First-principles data

Crystal & Case & Functional & Remark & Screening function φ(0.6 Å) & Screening function φ(0.7 Å) & Screening function φ(0.8 Å) & Screening function φ(0.9 Å) & Screening function φ(1 Å) & Screening function φ(1.1 Å) \\
\hline
an isolated pair of neutral Ni and Cu atoms & lowest electronic state found, the interaction energy over the bare nuclei's repulsion & scalar-relativistic r2SCAN & not checked against measurements & 0.0335 & 0.0227 & 0.0156 & 0.0106 & 0.00700 & 0.00459 \\